Calculated properties

According to r2SCAN ΔSCF on r2SCAN+rVV10 geometries, a C atom (in C4H13N2OV; bonded to 3 H and N; one of 4 alike) of the adsorbed product of the step O-V(NMe2)3* + H2O → O-V(NMe2)2(OH)* + HNMe2 (earlier: V(NMe2)4 binds at O-H and loses NMe2 as HNMe2) on (101) face of alpha-cristobalite SiO2 carrying 4.9 hydroxyls per square nanometre as single silanols (at a coverage of 0.61/nm²) (remark: its lab check passed, but had no case like this; the product may have lower forms) has a core-level C 1s binding energy (from the vacuum level of the adsorbate-free surface, calibrated to one measured line) of 291.25 eV. At the PBEsol ΔSCF on r2SCAN+rVV10 geometries level, a C atom (bonded to H, 2 C and Ru; one of 4 alike) of intact adsorbed Ru(EtCp)2 on bare monoclinic-phase HfO2 (001) substrate (at a coverage of 0.95/nm²) (remark: its lab check passed, but had no case like this; the surface is metastable, as it has a lower form; partly dissociated, with a bond stretched by over 18%; a bond of the surface opens) shows a core-level C 1s binding energy (from the vacuum level of the adsorbate-free surface, calibrated to one measured line) of 290.41 eV. At the r2SCAN ΔSCF on r2SCAN+rVV10 geometries level, a C atom (in C5H3F6O2; bonded to 2 C and O) of reacted hexafluoroacetylacetone (enol) (turned into C5H3F6O2 (with H from the slab, on Si)) on (110) face of silicon whose topmost atoms each carry a single hydrogen atom (at a coverage of 0.80/nm²) (remark: its lab check passed, but had no case like this; other products may be lower; less sure, as electrons probably drifted into a level that the hole pulls down) shows a core-level C 1s binding energy (from the vacuum level of the adsorbate-free surface, calibrated to one measured line) of 291.80 eV. At the PBEsol ΔSCF on r2SCAN+rVV10 geometries level, a C atom (in C12H10Co2O6; bonded to 3 C and Co) of reacted dicobalt hexacarbonyl tert-butylacetylene (rearranged) on monoclinic ZrO2(-111) hydroxylated to 4.5 bridged OH groups/nm² (at a coverage of 0.75/nm²) (remark: its lab check passed, but had no case like this; other products may be lower) shows a core-level C 1s binding energy (from the vacuum level of the adsorbate-free surface, calibrated to one measured line) of 289.96 eV. At the HSE06 ΔSCF on r2SCAN+rVV10 geometries level, a C atom (in C11H20O2; bonded to H and 2 C) of reacted 2,2,6,6-tetramethyl-3,5-heptanedione (enol) (inserted into a surface Si-N bond) on NH2/NH-terminated a-Si3N4 (4.3 NH2 nm⁻², 4.3 NH nm⁻²) (at a coverage of 0.43/nm²) (remark: its lab check passed, but had no case like this; one small patch, and a learned potential made the glass; the surface is metastable, as it has a lower form; other products may be lower) shows a core-level C 1s binding energy (from the vacuum level of the adsorbate-free surface, calibrated to one measured line) of 288.03 eV. At the r2SCAN ΔSCF on r2SCAN+rVV10 geometries level, a C atom (in C4CoO4; bonded to O and Co, and to Cu of the surface; one of 6 alike) of reacted Co2(CO)8 (split into 2 × C4CoO4 (on Cu)) on clean Cu(111) surface (at a coverage of 1.14/nm²) (remark: its lab check passed, but had no case like this; other products may be lower) shows a core-level C 1s binding energy (from the Fermi level, calibrated to one measured line) of 286.06 eV. At the PBEsol ΔSCF on r2SCAN+rVV10 geometries level, a C atom (in a molecule with no bond to the surface; bonded to 2 O and C) of intact adsorbed EtCOOH on surface-hydroxylated (0001) α-Al2O3 (areal density of bridging OH = 15.3 nm⁻²) (at a coverage of 0.73/nm²) (remark: less sure, as electrons probably drifted into a level that the hole pulls down) shows a core-level C 1s binding energy (from the vacuum level of the adsorbate-free surface, calibrated to one measured line) of 293.31 eV.